Calculated properties

We ran HSE06 (partly with r2SCAN force constants) + T-matrix and Boltzmann transport on Sc on C's site in 4H-SiC in P63mc (4H polytype, hexagonal (h) C site, charge +3, 2 unpaired electrons, Sc relaxed off the site, like an interstitial beside a vacancy, no free-carrier scattering, 1e20 defects/cm³, averaged over directions) (remark: the same calculation in r2SCAN missed its lab check on dopants that give free carriers; the defect's scattering is probably a little low; leaves out scattering by the defect's spin or reorientation; from a small supercell, whose images affect the defect strongly) and found that its phonon thermal conductivity at room temperature with defect-induced force-constant changes but no mass difference is 159 W/m-K.